The (301) surface of Ti3BO [Pnma] was studied in DFT-PBEsol, where its γ_surf equals 2.6 J/m². A (0 0 1) slab of Ni9Ge (nickel germanide) [P4/mmm, #123] was studied in DFT (r2SCAN), where its γ_surf equals 2.1 J/m². a CuGaAs2Se2(1 0 0) slab [Cm, #8] was studied in DFT (r2SCAN) (remark: may be polar), where its γ_surf equals 0.3 J/m². Within DFT (r2SCAN), a (01-12) slab of Hf-Mn-Al compound Hf2Mn3Al [R-3m, #166] is found to have a γ_surf of 2.1 J/m². Within r2SCAN+D4, a (2 1 0) slab of Li-Cd-Bi compound LiCdBi [F-43m, #216] (remark: perhaps lowered by a distortion) is found to have a γ_surf of 0.5 J/m². Within DFT (r2SCAN), a (1 0 1) slab of V3MnC2 (vanadium manganese carbide) [Pc, #7] is found to have a γ_surf of 3.0 J/m². a cubic cesium tin(IV) bromide(2 1 1) slab was studied in r2SCAN+rVV10, where its γ_surf equals 0.2 J/m². Within DFT (r2SCAN), a bismuth uranate(01-11) slab [P-3m1, #164] is found to have a γ_surf of 0.5 J/m². The (100) surface of Mn22GaB6 [Imm2] was studied in DFT (r2SCAN), where its γ_surf equals 2.0 J/m². Within r2SCAN+rVV10, a CsRb2AuPb3Sn(1 0 0) slab [Pmn21, #31] is found to have a γ_surf of 0.3 J/m². Within DFT (r2SCAN), a (11-24) slab of BaZnGe (barium zinc germanide) [P63/mmc, #194] is found to have a γ_surf of 0.7 J/m². The (111) surface of Rb3AsTeS3 [Pnma] was studied in DFT (r2SCAN) (remark: perhaps lowered by a distortion), where its γ_surf equals 0.2 J/m². Within DFT (r2SCAN), the (101) surface of TaMn2Fe6 [Imm2] is found to have a γ_surf of 2.4 J/m². Within DFT (r2SCAN), a (10-13) slab of Nb-Mn-Fe compound Nb2MnFe3 [P63/mmc, #194] is found to have a γ_surf of 2.6 J/m². Within r2SCAN+rVV10, a (1 1 0) slab of Sc4FePd3Sb4 (scandium iron palladium antimonide) [P-43m, #215] is found to have a γ_surf of 1.5 J/m². A (11-23) slab of Be5B12 (beryllium boride) [R3m, #160] was studied in DFT (r2SCAN), where its γ_surf equals 1.8 J/m². Within DFT (r2SCAN), a (0 1 0) slab of Li2Mn2GaTe5 (lithium manganese gallium telluride) [P21, #4] is found to have a γ_surf of 0.3 J/m². Within r2SCAN+rVV10, the (01-12) surface of BiGeTe3 [R3m] is found to have a γ_surf of 0.3 J/m². Within r2SCAN+rVV10, a HgAsO3(10-11) slab [P-31m, #162] is found to have a γ_surf of 0.6 J/m². The (01-12) surface of Y2Mn3Ni [R-3m] was studied in DFT (r2SCAN), where its γ_surf equals 1.5 J/m². a columbite-type cadmium metavanadate(3 1 1) slab was studied in DFT (r2SCAN), where its γ_surf equals 0.7 J/m². The (11-2) surface of Cu3ZnTe4 [Cm] was studied in r2SCAN+rVV10, where its γ_surf equals 0.5 J/m². an Ag4TeO5(2 1 1) slab [I-4m2, #119] was studied in DFT (r2SCAN) (remark: may be polar), where its γ_surf equals 0.6 J/m². Within DFT (r2SCAN), the (112) surface of Sc3B4C [C2/m] is found to have a γ_surf of 2.3 J/m². The (103) surface of ScTi2N2 [Immm] was studied in DFT (r2SCAN), where its γ_surf equals 1.6 J/m². a Cr2TiCN2(01-12) slab [P-3m1, #164] was studied in DFT (r2SCAN), where its γ_surf equals 1.6 J/m². A (01-11) slab of NiZnP2 (nickel zinc phosphide) [P-3m1, #164] (spin polarisation off) was studied in DFT (r2SCAN), where its γ_surf equals 0.7 J/m². Within DFT (r2SCAN), a dinickel silicide(1 0 1) slab [Pnma, #62] (spin polarisation off) is found to have a γ_surf of 2.0 J/m². A (1 1 3) slab of CsNdTe4 (cesium neodymium telluride) [P4/nbm, #125] was studied in r2SCAN+rVV10, where its γ_surf equals 0.5 J/m². a Ge2TcO6(2-1-11) slab [P-31m, #162] was studied in DFT (r2SCAN), where its γ_surf equals 1.8 J/m². Within DFT (r2SCAN), a B1 calcium sulphide(1 0 0) slab is found to have a γ_surf of 0.5 J/m². A (2 1 1) slab of Mo2TcB2 (molybdenum technetium boride) [P4/mbm, #127] was studied in DFT (r2SCAN), where its γ_surf equals 2.8 J/m².